Computed values

MgO [Fm-3m], C on O's site, charge +2, spin 1, about C2v symmetry, nucleus: O with 6 Mg at 2.08 to 2.14 Å, 3.27 Å from the atom with the most spin, mean of 4 alike by HSE06 (remark: this charge is never the stable one) => isotropic ¹⁷O hyperfine coupling a -1.47 MHz, axial ¹⁷O hyperfine coupling b (A∥ = a + 2b) -1.00 MHz, quadrupole coupling eQVzz/h of ¹⁷O -0.47 MHz, field-gradient asymmetry η 0.87, net spin on the atom (in its Voronoi cell) 0.009 electrons, net p spin on the atom (in its PAW sphere) 0.008 electrons
free-standing monolayer 1H-MoS2 with a 21.8°, S-S-bonded 5-7 tilt boundary and one adsorbed Ga atom by r²SCAN+rVV10 (remark: not checked against measurements; assumes that the spin changes freely) => barrier to pass through the sheet from where it lands 1.21 eV
gas-phase ion-pair formation e⁻ + SnCl2(OMe) → SnCl(OMe)⁺ + Cl⁻ + e⁻ by PBE0-D3(BJ)//ωB97X-D3(BJ) (remark: not checked against measurements) => thermochemical threshold energy at 0 K 7.53 eV
Σ21 (4-21)[11-2] symmetric tilt grain boundary in CsCl-type NiAl by r²SCAN => radius of the largest interstitial hole, to the nearest nucleus 2.06 Å